Simulation summary

1. HfRh3B in Pm-3m, (100) surface: r²SCAN specific surface energy 2.24 J/m²
2. Y6CoBi2 in Imm2: r2SCAN+rVV10 B$_{0}$ 59 GPa
3. monoclinic Cu$_{2}$CdSnSe$_{3}$S in Cm, No. 8: HSE calculated E$_{g}$^dir 0.74 eV, calculated energy gap including spin-orbit interaction 0.68 eV
4. sulvanite-type Cu3TaSe4 in P-43m, neutral Ta vacancy, Ta-rich: r²SCAN ΔE$_{f}$ 5.44 eV
5. triclinic Ba$_{8}$Sr$_{7}$TcO$_{2}$(O$_{2}$)$_{15}$ in P1, No. 1: r²SCAN formation enthalpy -1.99 eV atom⁻¹
6. cubic VFe in Fd$\bar{3}$m, No. 227: r²SCAN area-averaged γ of the equilibrium crystal shape (ECS) 2.844 J/m², area fraction of the dominant facet family in the Wulff shape 33 %, flatness of the Wulff construction 1, elongation of the Wulff shape 1, sphericity (Wulff construction) 0.98, formation energy at a particle size of 5 nm 0.194 eV atom⁻¹
7. Sc5Te in P4/mmm: r²SCAN average volume per atom 24.1 A^3/atom
8. orthorhombic HfMoAl(101) surface in Cmcm, No. 63: r²SCAN work function Φ 4.08 eV